Calculated properties

PaAgCsAsSe2 in Cmcm, #63 by r2SCAN meta-GGA => heat of formation -1.19 eV/atom
Sn2Bi2O7 in P212121, #19 by HSE06 hybrid DFT => calculated energy band gap 3.77 eV [measured: Sn2Bi2O7 (phase not stated): optical gap = 2.79 eV (powder, direct-transition Tauc plot, UV-vis diffuse reflectance)]